Calculated properties

With HSE06, we obtain for ZnInAlO4 [Cmcm] a net moment of 0.00 μB per atom.